| formula | case | theory | remark | log10 of the rate constant of the reaction from the adsorbed state in s⁻¹ (250 °C) |
|---|---|---|---|---|
| amorphous Si3N4 with 4.3 NH2 and 4.3 NH per nm² | reaction N-H* + Ru(C6H6)(chd) → N-Ru(C6H6)(chd·H)* (Ru(C6H6)(chd) = (benzene)(1,3-cyclohexadiene)ruthenium) at a full inhibitor layer of acetylacetone (enol) (bound by Hacac + NH2* → C5H7O2* + NH3; 3.4 per nm²), less one molecule per cell,, 1.16 nm² cell, gas at 10 Pa | transition-state theory on HSE06-D3(BJ)//r²SCAN+rVV10 | not checked against measurements; a spectator ligand has slipped on or left its metal; an unconfirmed saddle; its edge-sharing tetrahedra may be unusually reactive; one patch of a glass that a learned potential made; the slab has a lower form; with estimated vibrations | -13.6 |